| Crystal | Case | Method | Remark | Number of free carriers per dopant in the host's bands |
|---|---|---|---|---|
| F-43m AlSb containing 2.7×10²⁰ cm⁻³ of Ge_Al defects (1.56% of Al sites) | periodically arranged neutral impurities, cell dimensions from r2SCAN+rVV10 for the undoped crystal, no spin-orbit interaction | r2SCAN | not checked against measurements; one dopant per cell can't show mixed charge states | 0.00 |
| 3C-SiC (F-43m) with Ti on 6.25% of the Si sites (3.0×10²¹ cm⁻³) | periodic array of neutral dopants, at the undoped r2SCAN lattice, no spin-orbit coupling | r2SCAN | not checked against measurements | 0.00 |